Simulation summary

r2SCAN+U gives monoclinic MgNiPuO6 (space group C2/c) a heat of formation of -2.0 eV/atom. r2SCAN+rVV10 predicts that triclinic C10H11NTe (space group P-1) has a heat of formation of 0.1 eV/atom. r2SCAN+rVV10 gives monoclinic Na2Cd3Cl8 (space group C2/m) a heat of formation of -1.6 eV/atom. r2SCAN+rVV10 gives monoclinic GeH3SBr3 (space group Pc) a heat of formation of -0.4 eV/atom.